amorphous SiO2 with 4.1 OH per nm², etch step (*O)3SiF + HCOOH(g) → (*O)2SiF(OCHO) + *OH (HCOOH breaking the Si-O back bond), at the Si that starts bonded to F at 1.59, O at 1.60, O at 1.61 and O at 1.63 Å, whose 1.63 Å bond breaks, 1.45 nm² cell by r2SCAN+rVV10 (remark: one patch of a glass that a learned potential made; one site of one small amorphous model; the reference surface relaxed to a lower form; the surface is metastable, as it has a lower form) => Si-O distance at the transition state (a bond that the reaction forms) 1.72 Å, O-H distance at the transition state (a bond that the reaction forms) 1.05 Å, scissile O–H bond length in the transition structure 1.40 angstrom, scissile Si–O bond length in the transition structure 2.10 angstrom